Simulation summary

With SevenNet-0 (machine-learned potential), we obtain for Zr<sub>2</sub>W<sub>3</sub>Al [R-3m] a lowest zone-center optical phonon frequency (negative if imaginary) of 69.68 cm^-1. Calculations on ScRuNiIn [F-43m] with DFT-LDA yield an average volume per atom of 15.1 Å3/atom.